Calculated properties

| Formula | Space group | Method | Remark | Hole mass (harmonic mean over directions) [m_e] |
|---|---|---|---|---|
| monoclinic copper aluminum gallium sulfide (Cu3Al2GaS6) | C2/m, no. 12 | PBEsol | doubtful | 0.659 |